TiTaVNbO8 [Pmm2] by r2SCAN → electronic density of states near the Fermi level (within about 0.4 eV) 0.265 states/eV per atom, degree of spin polarisation around E_F 54.28 %, highest spin magnetic moment among all atomic sites 1.805 Bohr magnetons